First-principles data

According to PBEsol, RuIr₂Co₂ (space group P3̄m1, no. 164) (magnetic moments in a 120° spiral) (remark: doubtful) has a total energy relative to the calculation initialised with parallel magnetic moments of 190.7 meV per Co atom.
At the r2SCAN level, Ir₃Co (space group Imm2, no. 44) (magnetic moments in a 120° spiral) (remark: doubtful) shows a total energy relative to the calculation initialised with parallel magnetic moments of 152.1 meV per Co atom.
At the PBEsol level, Co₂AgCu (space group R3̄m, no. 166) (↑↑↓↓ spin order) (remark: doubtful) shows a total energy relative to the calculation initialised with parallel magnetic moments of 163.2 meV per Co atom.
At the r2SCAN level, RuIr₂Co (space group Pmmm, no. 47) (up-up-down spin configuration) (remark: doubtful) shows a total energy relative to the calculation initialised with parallel magnetic moments of 107.1 meV per Co atom.